First-principles data

Crystal & Space group & System & Theory & Result \\
\hline
AcH₆NaRu & P3m1, no. 156 & - & DFT (r2SCAN) & density of states effective mass for electrons 1.1 m0; conduction band effective density of states N$_c$ at 300 K 2.9e+19 cm⁻³; CB1–CB2 separation 1.73 eV; m$_h$ 5.2 m0; m$_h$* (DOS) 13 m0; valence band effective density of states N$_v$ at 300 K 1.2e+21 cm⁻³ \\
Sn$_3$AuPd$_{12}$ & P4/mmm & 119Sn Mössbauer parameters & DFT (r2SCAN) & average isomer shift relative to CaSnO$_3$ or SnO$_2$ 1.61 mm/s \\